Calculated properties

- calcium adatom on the calcium-terminated (001) face of Al4Ca (I4/mmm), most stable termination, unreconstructed: RPBE (remark: the same calculation in r2SCAN missed its lab check on pure metals' adatoms; uses lower magnetic states in which it wasn't relaxed; this ideal face wouldn't be stable in equilibrium) energy barrier to migration 0.27 eV, E_f + Em, stoichiometric, 300 °C 2.77 eV
- diffusion of the Al self-interstitial along the coincidence interface of RuAl(110) with Ti-terminated TiN(111), matched at 13:21 surface cells, rotated by 11.3°, TiN strained by 1.7% and -1.2%: GGA-PBEsol (remark: the same calculation in r2SCAN missed its lab check; an idealized interface; the defect's lowest form includes an antisite, and might come apart; may depend on the cell's width) migration barrier along [001] 1.07 eV, migration barrier along [1-10] 1.07 eV
- ZrN in Fm-3m, Ru migration by the interstitial mechanism: PBEsol on r2SCAN geometries (remark: not checked against measurements) 3D migration barrier 0.27 eV, solution energy at the highest saddle point, relative to bulk Ru 9.01 eV
- monoclinic zirconium oxide in P21/c, interstitial Ni (Ni_i) diffusion, path: the lowest for long-range travel within one plane, charge 0: r²SCAN (remark: not checked against measurements) E_mig 1.70 eV, ΔVm (> 0 if the migration barrier rises under compression) 7.7 Å³, strain derivative of the migration barrier for biaxial strain in the (001) plane (tensile positive) -95 meV/%, strain derivative of the migration barrier for uniaxial stress along [100] (tensile strain positive) -66 meV/%
- TaC (tantalum(IV) carbide) in Fm-3m, Mn diffusing by the vacancy mechanism, substituting for C, as a complex with a vacant C site: optB86b-vdW on r2SCAN geometries (remark: not checked against measurements; activation energies built on it missed their lab check) 3D migration barrier 2.08 eV, maximum saddle-point energy of the dopant-moving jumps, with the lowest dopant–vacancy pair as zero 1.09 eV
- B31 nickel monosilicide, diffusion of Ni-site Zn via Ni vacancies, path: the lowest for long-range travel along one line: r²SCAN (remark: not checked against measurements) E_mig 2.39 eV
- diffusion of the pair of substitutional Cl and a vacancy on Ni sites along the Σ3 (111)[1-10] symmetric tilt grain boundary in CsCl-type NiAl: GGA-PBEsol (remark: not checked against measurements; a lower path may exist) migration barrier along [1-10] 2.57 eV, migration barrier along [11-2] 2.57 eV, migration barrier along the easiest direction, referenced to bulk -0.23 eV, migration barrier in the easiest direction minus the bulk's, plus the segregation energy -2.41 eV
- IrO2 (iridium(IV) oxide) in P42/mnm, Cu diffusing by the vacancy mechanism, substituting for Ir, as a complex with a vacant Ir site: optB86b-vdW on r2SCAN geometries (remark: not checked against measurements; a structure wasn't relaxed in its final electronic state; activation energies built on it missed their lab check) migration energy along [001] 4.38 eV, upper bound on the 3D migration barrier 4.46 eV, maximum saddle-point energy of the dopant-moving jumps, with the lowest dopant–vacancy pair as zero 1.92 eV
- W adatom on Si-terminated W5Si3-type W5Si3(110), terminating atoms displaced, lowest energy found at the periodicity of the truncated bulk: GGA-PBEsol (remark: the same calculation in r2SCAN missed its lab check on pure metals' adatoms) migration barrier along [001] 1.26 eV, ΔEf + ΔEm for diffusive transport along [001], stoichiometric crystal at 300 °C 3.32 eV, barrier height for diffusion in the [001] direction (lowest metastable state on the path taken as zero) 0.76 eV, migration barrier across [001] 1.51 eV, Ea of diffusion ⊥ [001], formation energy included, stoichiometric crystal at 300 °C 3.57 eV
- w-aluminium nitride, interstitial S (S_i) diffusion, path: the lowest for long-range travel, charge 0: GGA-PBEsol (remark: not checked against measurements) E_mig 1.19 eV, ΔVm (> 0 if the migration barrier rises under compression) 0.8 Å³, strain derivative of the migration barrier for biaxial strain in the (001) plane (tensile positive) -54 meV/%, minimum strain derivative of the migration barrier over orientations, uniaxial stress along [100] (tensile strain positive) -60 meV/%, maximum strain derivative of the migration barrier over orientations, uniaxial stress along [100] (tensile strain positive) 64 meV/%
- TiN (titanium(III) nitride) in Fm-3m, interstitial W (W_i) diffusion: r²SCAN (remark: not checked against measurements) 3D migration barrier 1.34 eV, solution energy at the highest saddle point, relative to bulk W 13.10 eV
- rutile tin(IV) oxide, interstitial Cu (Cu_i) diffusion, path: the lowest for long-range travel along one line, charge +1: GGA-PBEsol (remark: not checked against measurements) E_mig 0.11 eV, ΔVm (> 0 if the migration barrier rises under compression) -1.9 Å³, strain derivative of the migration barrier for biaxial strain in the (001) plane (tensile positive) 32 meV/%, strain derivative of the migration barrier for uniaxial stress along [100] (tensile strain positive) 6 meV/%
- C54 TiSi2 in Fddd, Cr migration by the vacancy mechanism, path: the lowest for long-range travel along one line, on Ti's site, paired with a vacancy of Ti: RPBE (remark: not checked against measurements) E_mig 3.73 eV
- diffusion of the interstitial H in bulk CsCl-type RuAl: GGA-PBEsol (remark: not checked against measurements) E_mig 0.19 eV
- CoSi2 in Fm-3m, Ta migration by the interstitial mechanism: RPBE on r2SCAN geometries (remark: not checked against measurements) 3D migration barrier 2.80 eV, solution energy at the highest saddle point, relative to bulk Ta 3.04 eV
- face-centered cubic gold, diffusion of Au-site vanadium via Au vacancies, path: the lowest for long-range travel: GGA-PBEsol E_mig 1.21 eV
- diffusion of the interstitial N along the Σ5 (310)[001] symmetric tilt grain boundary in CsCl-type IrAl: RPBE (remark: not checked against measurements) migration barrier along [001] 0.54 eV, migration barrier along [1-30] 2.90 eV, migration barrier along the easiest direction, referenced to bulk 0.10 eV, migration barrier in the easiest direction minus the bulk's, plus the segregation energy -2.44 eV
- alpha-aluminium oxide in R-3c, diffusion of Al-site Be via Al vacancies, path: the lowest for long-range travel within one plane, charge -4: r²SCAN (remark: the pair may not be bound; not checked against measurements) E_mig 2.10 eV
- Nb2N (niobium subnitride) in P-31m, W diffusing by the vacancy mechanism, substituting for Nb, as a complex with a vacant Nb site: optB86b-vdW on r2SCAN geometries (remark: not checked against measurements; activation energies built on it missed their lab check) activation energy for migration within the (001) plane 3.59 eV, upper bound on the 3D migration barrier 3.66 eV, maximum saddle-point energy of the dopant-moving jumps, with the lowest dopant–vacancy pair as zero 3.59 eV
- monoclinic hafnium dioxide, diffusion of Hf-site Nb via Hf vacancies, path: the lowest for long-range travel along one line, charge -3: r²SCAN (remark: not checked against measurements) E_mig 3.27 eV
- TaN (tantalum(III) nitride) in P-6m2, Al diffusing by the vacancy mechanism, substituting for Ta, as a complex with a vacant Ta site: RPBE on r2SCAN geometries (remark: not checked against measurements; a structure wasn't relaxed in its final electronic state; activation energies built on it missed their lab check) activation energy for migration within the (001) plane 3.20 eV, upper bound on the 3D migration barrier 4.01 eV, maximum saddle-point energy of the dopant-moving jumps, with the lowest dopant–vacancy pair as zero 1.12 eV
- diffusion of the Al vacancy in bulk RhAl: RPBE (remark: the same calculation in r2SCAN missed its lab check) E_mig 1.95 eV
- Cu adatom on Al-terminated θ-CuAl2(001), most stable termination, unreconstructed: GGA-PBEsol (remark: the same calculation in r2SCAN missed its lab check on pure metals' adatoms) energy barrier to migration 0.50 eV, E_f + Em, stoichiometric, 300 °C 1.24 eV
- Mo3Al in Pm-3n, Al vacancy: GGA-PBEsol (remark: the same calculation in r2SCAN missed its lab check on diffusion in compounds) E_mig 4.08 eV, sum of defect formation energy and migration barrier, stoichiometric crystal at 300 °C 7.22 eV